Computed values

conversion of Al(CH₃CH(CH₂)CH₃)2* and RuCl₄* into Al(CH₃CH(CH₂)CH₃)2Cl* and RuCl₃* on aluminum/ruthenium-terminated RuAl(110) by rev-vdW-DF2 => Ru-Cl bond length in the transition state (breaking bond) 3.01 Å, length of the forming Al-Cl bond in the transition state 2.64 Å, magnitude of the imaginary vibrational wavenumber at the saddle point, slab kept rigid 130 1/cm, net QTAIM charge on the adsorbate in the transition state -1.30 e, change in forward activation energy on including zero-point energy -0.02 eV
elementary step RuCl₂(CO)₃* + Si* ⟶ RuCl(CO)₃* + SiCl* on Si-precovered Ru(0001) at 12.6 Si per nm², supercell area of 1.59 nm² by rev-vdW-DF2 (remark: the layer has a lower arrangement that the search missed; the barrier may be far too high, as the path may not begin at the reactant's lowest pose; the search may have missed a lower arrangement of the layer) => Ru-Cl bond length in the transition state (breaking bond) 2.51 Å, length of the forming Cl-Si bond in the transition state 3.02 Å, magnitude of the imaginary vibrational wavenumber at the saddle point, slab kept rigid 24 1/cm, net QTAIM charge on the adsorbate in the transition state -1.19 e, change in forward activation energy on including zero-point energy -0.01 eV